Simulation summary

1. Hf3Cr2In3 (space group Immm, orthorhombic): MACE-MPA-0 (machine-learned potential) (remark: not the ground state; doubtful: it relaxed to a cell whose proportions differ from the given one's by over 8%) lowest zone-center optical phonon frequency (negative if imaginary) 83.03 1/cm